Calculated properties

crystal, theory, result
β-In0.25Ga1.75O3/β-Al0.75In0.5Ga0.75O3 on β-Ga2O3(001), a dielectric-dependent hybrid + SOC, electron barrier from the first layer into the second 0.229 eV; calculated first layer's gap 4.863 eV; calculated second layer's gap 4.990 eV
GaP0.0625As0.9375/In0.375Al0.5625Ga0.0625P heterojunction on a (001) GaP0.6875Sb0.3125 substrate, HSE06 + SOC, electron barrier from the first layer into the second 0.021 eV; hole barrier from the first layer into the second 0.755 eV; calculated first layer's gap 1.366 eV; calculated second layer's gap 2.142 eV